Calculated properties

Within r2SCAN, P substituting for Ni at the coincidence interface of Si-terminated NiSi2(111) with Ti-terminated TiN(111) (substituting on the most open Ni site, one solute atom per 0.88 nm², matched at 7:12 surface cells, rotated by 10.9°, TiN strained by -2.8% and -2.8%) (remark: not checked against measurements; an idealized interface, with no sites tried inside the TiN) is found to have a solute binding energy relative to a substitutional site in bulk NiSi2, negative if bound of -1.73 eV.